Simulation summary

the reaction Ru(C2H5)Cp(CO)2* → Ru(CH3CH)Cp(CO)2* + H* on Ru(0001) precovered with 3.1 C2H5 per nm² (simulation cell of 1.59 nm² in the surface plane) was studied in optB88-vdW//rev-vdW-DF2 (remark: the same calculation in rev-vdW-DF2 missed its lab check on clean surfaces' barriers; the barrier may be too high, as the path starts above the reactants' lowest state), where its ETS − EIS, with the adsorbed reactant as initial state equals 0.69 eV, its apparent activation energy relative to the gas-phase reactant equals -2.06 eV and its ΔΔE_TS (covered − clean, each vs. gas phase) equals 0.23 eV.
Within optB88-vdW//rev-vdW-DF2, *CH3CCHC(CH2)O → *CH3CCHC(CH)O + *H over Mo(321) (remark: the same calculation in rev-vdW-DF2 missed its lab check) is found to have an ETS − EIS, with the adsorbed reactant as initial state of 0.88 eV.
the reaction Rh(cod)* → Rh* + cod* on Rh(111) (cod: 1,5-cyclooctadiene) was studied in r2SCAN+rVV10//rev-vdW-DF2 (remark: the same calculation in rev-vdW-DF2 missed its lab check; a much lower path may exist; DFT didn't follow the whole path; the slab's lower magnetic state isn't used), where its ETS − EIS, with the adsorbed reactant as initial state equals 1.32 eV.